We ran harmonic transition-state theory on rev-vdW-DF2 on H elimination from adsorbed SiH$_{2}$CH$_{3}$ to adsorbed SiHCH$_{3}$ on Si-terminated ZrSi$_{2}$(021) (lattice axes c < a < b) (remark: this method missed its lab check on barriers) and found that its log10(k$_{f}$/s⁻¹) at 200 °C is 8.9, its log10(k$_{f}$/s⁻¹) at 300 °C is 9.7, its log10(k$_{f}$/s⁻¹) at 400 °C is 10.2 and its log10 of the backward rate constant in site⁻¹ s⁻¹ at 300 °C and unit coverages is 7.0.

When the gas-phase ion-pair formation e⁻ + CuCp(C2H4) → Cu(C2H4)⁺ + Cp⁻ + e⁻ is calculated with CCSD(T)//ωB97X-D3(BJ) (remark: not checked against measurements), the thermodynamic threshold (T = 0 K) is 8.32 eV.

We ran hybrid DFT (HSE06) on O at an interstitial site paired with a substitutional Te atom in Si (net magnetization 1 μB (q = +1), 0 μB (q = 0)) (remark: depends on the cell's size; such values missed their lab check) and found that its energy released on relaxing charge state +1 from the equilibrium geometry of charge state 0 to its own is 0.01 eV, its S (q = +1, from the q = 0 geometry) is 0.60, its effective phonon energy ħΩ in charge state +1, along the +1/0 configuration coordinate is 24 meV, its energy released on relaxing charge state 0 from the equilibrium geometry of charge state +1 to its own is 0.01 eV, its S (q = 0, from the q = +1 geometry) is 0.57 and its effective phonon energy ħΩ in charge state 0, along the +1/0 configuration coordinate is 23 meV.

We ran HSE06-D3(BJ) on r2SCAN+rVV10 geometries on HfSSe/SnS$_{2}$ heterobilayer (top/bottom) in AbC/AcB stacking, upper layer Se-Hf-S bottom to top (stacking listed bottom to top, anions in uppercase, layers strained to a common in-plane lattice constant) (remark: not checked against measurements) and found that its electrostatic potential jump from the vacuum below to the vacuum above is 96.0 mV.